bilayer ruthenate Ca3Ru2O7 / DFT-r2SCAN / lowest plasma energy E_p over electric-field directions: 0.29 eV / E_p,mid/E_p,max of the three principal plasma energies: 0.73 / solar absorptance of a flat surface: 71 % / light transmittance τ_v of a layer of thickness 10 nm under daylight illumination: 79 % / −ε′/ε″ (633 nm): 0.00 / reflectivity at 633 nm: 15 %
monoclinic Nb5O15Sr4 (C2/m, #12) / r2SCAN+rVV10 / lowest plasma energy E_p over electric-field directions: 3.70 eV / E_p,mid/E_p,max of the three principal plasma energies: 0.99 / solar absorptance of a flat surface: 46 % / light transmittance τ_v of a layer of thickness 10 nm under daylight illumination: 98 % / −ε′/ε″ (633 nm): 0.00 / reflectivity at 633 nm: 22 %
4H(a)-tantalum(IV) selenide / r2SCAN+rVV10 / lowest plasma energy E_p over electric-field directions: 1.16 eV / E_p,mid/E_p,max of the three principal plasma energies: 1 / solar absorptance of a flat surface: 70 % / light transmittance τ_v of a layer of thickness 10 nm under daylight illumination: 54 % / −ε′/ε″ (633 nm): 0.00 / reflectivity at 633 nm: 29 %
LuCo3Be2 (P6/mmm), wavelength: 633, thickness: 10 / DFT-PBEsol / lowest plasma energy E_p over electric-field directions: 3.63 eV / E_p,mid/E_p,max of the three principal plasma energies: 0.64 / reflectivity at 633 nm: 64 % / −ε′/ε″ (633 nm): 0.51 / lightness index L*: 82 / a*: 0.00
tetragonal Mo7Zr (P4/mmm, #123), wavelength: 633, thickness: 10 / DFT-PBEsol / lowest plasma energy E_p over electric-field directions: 6.74 eV / E_p,mid/E_p,max of the three principal plasma energies: 1 / reflectivity at 633 nm: 65 % / −ε′/ε″ (633 nm): 0.15 / lightness index L*: 84 / a*: -1
cubic FeNi2O4 (Fd-3m, #227) / DFT-r2SCAN / lowest plasma energy E_p over electric-field directions: 1.83 eV / E_p,mid/E_p,max of the three principal plasma energies: 1 / solar absorptance of a flat surface: 68 % / light transmittance τ_v of a layer of thickness 10 nm under daylight illumination: 56 % / −ε′/ε″ (633 nm): 0.00 / reflectivity at 633 nm: 27 %
2H-tantalum disulphide, wavelength: 800, thickness: 10 / DFT-r2SCAN / lowest plasma energy E_p over electric-field directions: 1.21 eV / E_p,mid/E_p,max of the three principal plasma energies: 1 / transparency bandwidth above the lowest plasmon energy: 0.73 eV / reflectivity at 800 nm: 17 % / −ε′/ε″ (800 nm): 0.00 / lightness index L*: 55
rhombohedral La2NO (R-3m, #166), wavelength: 633, thickness: 10 / DFT-PBEsol / lowest plasma energy E_p over electric-field directions: 5.27 eV / E_p,mid/E_p,max of the three principal plasma energies: 1 / transparency bandwidth above the lowest plasmon energy: 0.45 eV / reflectivity at 633 nm: 39 % / −ε′/ε″ (633 nm): 0.68 / lightness index L*: 35